DFT results

1. Ba$_{2}$RhCuGa$_{6}$ [R$\bar{3}$m]: DFT (r2SCAN) mean Bader atomic volume of barium 27.7 Å^3, mean Bader atomic volume of rhodium 21.8 Å^3, mean Bader atomic volume of copper 18.9 Å^3, mean Bader atomic volume of gallium 20.6 Å^3
2. Hf$_{3}$Cu$_{2}$In$_{3}$ [P$\bar{6}$2m]: DFT (r2SCAN) mean Bader atomic volume of hafnium 16.1 Å^3, mean Bader atomic volume of copper 17.4 Å^3, mean Bader atomic volume of indium 23.2 Å^3
3. BaPbF6 [R-3]: DFT (r2SCAN) mean Bader atomic volume of barium 23.2 Å^3, mean Bader atomic volume of lead 12.9 Å^3, mean Bader atomic volume of fluorine 14.1 Å^3
4. C$_{12}$H$_{16}$N$_{6}$NiO$_{2}$S$_{2}$ [P$\bar{1}$]: r2SCAN+rVV10 mean Bader atomic volume of nickel 8.7 Å^3, mean Bader atomic volume of carbon 9.6 Å^3, mean Bader atomic volume of oxygen 16.8 Å^3, mean Bader atomic volume of nitrogen 15.2 Å^3, mean Bader atomic volume of hydrogen 5.2 Å^3, mean Bader atomic volume of sulfur 30.5 Å^3
5. Cu$_{6}$ZnIn [Pmm2]: DFT (r2SCAN) mean Bader atomic volume of copper 12.5 Å^3, mean Bader atomic volume of zinc 12.2 Å^3, mean Bader atomic volume of indium 15.8 Å^3
6. CaLaCuGa [F$\bar{4}$3m]: DFT (r2SCAN) mean Bader atomic volume of calcium 14.7 Å^3, mean Bader atomic volume of lanthanum 24.9 Å^3, mean Bader atomic volume of copper 26.7 Å^3, mean Bader atomic volume of gallium 32.0 Å^3
7. CaNiZn$_{2}$ [Cmcm]: DFT (r2SCAN) mean Bader atomic volume of calcium 14.5 Å^3, mean Bader atomic volume of nickel 17.6 Å^3, mean Bader atomic volume of zinc 19.8 Å^3
8. Ba$_{2}$La$_{2}$MgTi$_{3}$O$_{12}$ [P$\bar{3}$]: DFT (r2SCAN) mean Bader atomic volume of barium 20.2 Å^3, mean Bader atomic volume of lanthanum 17.7 Å^3, mean Bader atomic volume of magnesium 4.4 Å^3, mean Bader atomic volume of titanium 6.8 Å^3, mean Bader atomic volume of oxygen 12.4 Å^3